First-principles data

* strontium zirconium trioxide (R3m, No. 160): LDA (VWN) hole effective mass mh* harmonically averaged over directions 1.320 m_e
* scandium orthoaluminate (R3, No. 146), ε_biax = -1.5% in the (0001) plane, all other strains zero: LDA (remark: doubtful) hole effective mass mh* harmonically averaged over directions 3.380 m_e
* ordered K0.5Na0.5HTe (Pm, No. 6), uniaxial [010] strain of +3.6%: PBE+D3 hole effective mass mh* harmonically averaged over directions 0.643 m_e
* GaIn2P3 (Cm, No. 8), -1% biaxial strain parallel to (001): LDA hole effective mass mh* harmonically averaged over directions 0.159 m_e, strain energy 2.415 meV/atom, mean in-plane stress (negative in compression) -1.647 GPa
* ordered Cd0.25Zn0.75S0.75Te0.125Se0.125 (Pm, No. 6): LDA hole effective mass mh* harmonically averaged over directions 0.273 m_e
* lanthanum scandium oxide (P3m1, No. 156): r2SCAN hole effective mass mh* harmonically averaged over directions 1.980 m_e
* Mg4SSeTe2 (Amm2): PBEsol hole effective mass mh* harmonically averaged over directions 0.443 m_e, energy relative to the ordered Pmm2 structure 4.665 meV/atom
* ordered GeSb2Se0.5Te3.5 (Cm, No. 8), uniaxial [010] strain of -1.6%: rVV10 (remark: doubtful: the gap is so narrow that the bands may be inverted) hole effective mass mh* harmonically averaged over directions 0.113 m_e
* Pb2SnTiO6 (Fm-3m), at 3 GPa: PBEsol hole effective mass mh* harmonically averaged over directions 0.499 m_e
* ordered Sn0.25Ge0.25Si0.5O2 (P1, No. 1), +2.4% biaxial strain parallel to (001): PBEsol (remark: doubtful) hole effective mass mh* harmonically averaged over directions 3.073 m_e
* Li2TaNbO6 (C2): LDA (remark: doubtful) hole effective mass mh* harmonically averaged over directions 1.429 m_e
* In2GeHfO7 (Cm, No. 8), +3% biaxial strain parallel to (001): PBE (remark: doubtful) hole effective mass mh* harmonically averaged over directions 2.191 m_e
* AlGaInN3 (P3m1, No. 156): r2SCAN (remark: doubtful) hole effective mass mh* harmonically averaged over directions 0.461 m_e
* ordered Ba0.5Sr0.5ZrO3 (Cmcm, No. 63), ε_biax = +1.6% in the (001) plane, all other strains zero: mBJ (remark: doubtful) hole effective mass mh* harmonically averaged over directions 3.663 m_e
* ordered InTe0.125S0.125Se0.75 (R3m, No. 160), ε_biax = -3% in the (0001) plane, all other strains zero: PBE+D3(BJ) hole effective mass mh* harmonically averaged over directions 0.257 m_e, strain energy 14.83 meV/atom, mean in-plane stress (negative in compression) -2.839 GPa
* Zn2Sn2P3As (C2), +2% biaxial strain in the (010) plane: GLLB-SC hole effective mass mh* harmonically averaged over directions 0.148 m_e